gas-phase dissociative ionization SiCl3(hfac) + e⁻ → SiCl3 + hfac⁺ (rearranged) + 2 e⁻, hfac: hexafluoroacetylacetonato
functional: PBE0-D3(BJ)//ωB97X-D3(BJ)
remark: not checked against measurements
thermochemical threshold at 0 K: 14.03 eV

the gas-phase dissociative ionization e⁻ + Hf(NHtBu)(OMe)3 → Hf(OMe)3⁺ + NHtBu + 2 e⁻
functional: r²SCAN-D4//ωB97X-D3(BJ)
remark: not checked against measurements
thermochemical threshold at 0 K: 10.06 eV

the gas-phase dissociative ionization e⁻ + Si(NMe2)3(OiPr) → Si(NMe2)2(OiPr) + NMe2⁺ (rearranged) + 2 e⁻
functional: PBE0-D3(BJ)//ωB97X-D3(BJ)
remark: not checked against measurements
thermochemical threshold at 0 K: 9.94 eV

gas-phase dissociative ionization e⁻ + Ti(SiMe3)(OMe)3 → Ti(SiMe3)(OMe)2 + OCH3⁺ (rearranged) + 2 e⁻
functional: ωB97M-V//ωB97X-D3(BJ)
remark: not checked against measurements
thermochemical threshold at 0 K: 11.51 eV

gas-phase dissociative ionization e⁻ + SnH(OMe)3 → Sn(OMe)3⁺ + H + 2 e⁻
functional: CCSD(T)//ωB97X-D3(BJ)
remark: not checked against measurements
thermochemical threshold at 0 K: 10.57 eV

gas-phase dissociative electron attachment e⁻ + AsMe2(SiMe3) → AsMe2 + SiMe3⁻
functional: B2GP-PLYP-D3(BJ)//ωB97X-D3(BJ)
remark: not checked against measurements
thermochemical threshold at 0 K: 2.06 eV

gas-phase ion-pair formation e⁻ + ScH(NMe2)2 → Sc(NMe2)2⁺ + H⁻ + e⁻
functional: r²SCAN-D4//ωB97X-D3(BJ)
remark: not checked against measurements
thermochemical threshold at 0 K: 7.64 eV

the gas-phase ion-pair formation e⁻ + Zr(NMe2)3(O2CH) → Zr(NMe2)2(O2CH)⁺ + NMe2⁻ + e⁻
functional: PBE0-D3(BJ)//ωB97X-D3(BJ)
remark: not checked against measurements
thermochemical threshold at 0 K: 8.40 eV

the gas-phase dissociative electron attachment e⁻ + AlCl2(iPr-amd) → AlCl2⁻ + iPr-amd, iPr-amd: N,N'-diisopropylacetamidinato
functional: ωB97M-V//ωB97X-D3(BJ)
remark: not checked against measurements
thermochemical threshold at 0 K: 3.09 eV

the gas-phase dissociative electron attachment e⁻ + Co(CO)2(NO)(SMe2) → Co(CO)2(SMe2)⁻ + NO
functional: ωB97M-V//ωB97X-D3(BJ)
remark: not checked against measurements; the double hybrid and the other functionals disagree; spin-contaminated
thermochemical threshold at 0 K: 1.12 eV

the gas-phase ion-pair formation e⁻ + Sc(NCO)3 → Sc(NCO)2⁺ + NCO⁻ + e⁻
functional: CCSD(T)//ωB97X-D3(BJ)
remark: not checked against measurements
thermochemical threshold at 0 K: 8.64 eV

gas-phase dissociative electron attachment e⁻ + Ir(CO)(PMe3) → Ir(CO)⁻ + PMe3
functional: CCSD(T)//ωB97X-D3(BJ)
remark: not checked against measurements; includes a large, rough spin-orbit shift
thermochemical threshold at 0 K: 0.90 eV

gas-phase dissociative ionization e⁻ + SiH(NMe2) → SiH + NMe2⁺ (rearranged) + 2 e⁻
functional: ωB97M-V//ωB97X-D3(BJ)
remark: not checked against measurements
thermochemical threshold at 0 K: 9.86 eV

gas-phase dissociative ionization e⁻ + Ge(OH)(iPr-amd) → Ge(iPr-amd)⁺ + OH + 2 e⁻, iPr-amd: N,N'-diisopropylacetamidinato
functional: r²SCAN-D4//ωB97X-D3(BJ)
remark: not checked against measurements
thermochemical threshold at 0 K: 9.70 eV

the gas-phase dissociative ionization e⁻ + VO(OEt)3 → VO(OEt)2 + OEt⁺ (rearranged) + 2 e⁻
functional: B2GP-PLYP-D3(BJ)//ωB97X-D3(BJ)
remark: not checked against measurements
thermochemical threshold at 0 K: 10.38 eV

the gas-phase dissociative electron attachment e⁻ + ScCl3(SMe2) → ScCl2(SMe2)⁻ (as loosely held pieces) + Cl
functional: PBE0-D3(BJ)//ωB97X-D3(BJ)
remark: not checked against measurements; another form is lower in this method
thermochemical threshold at 0 K: 4.85 eV